Calculated properties

formula & space group & method & result \\
\hline
CsHgSbSe3 & Cc & r²SCAN+rVV10 & binding energy of the indirect exciton with the ions' screening 0.0431 eV; binding energy of the lowest exciton with the ions' screening 0.0431 eV; radius of the lowest exciton with the ions' screening 14.3 Å; phonon energy under which nine tenths of the ions' screening lies 25 meV; share by which the ions weaken the lowest exciton's binding 48 % \\
PbI$_{2}$ & Pnma & r²SCAN+rVV10 & binding energy of the indirect exciton with the ions' screening 0.0424 eV; binding energy of the lowest exciton with the ions' screening 0.0424 eV; radius of the lowest exciton with the ions' screening 11.2 Å; phonon energy under which nine tenths of the ions' screening lies 15 meV; share by which the ions weaken the lowest exciton's binding 58 %; ratio of the direct exciton's binding energy to the energy of the highest polar phonons 3.22 \\